compound  case  functional  nearest-neighbor Re-As distance (charge state -1) [angstrom]  Δr(Re) from the lattice site, q = -1 [angstrom]
CuAu-ordered GaAlAs₂  Re_Al, chemically ordered alloy  HSE  2.39  0.10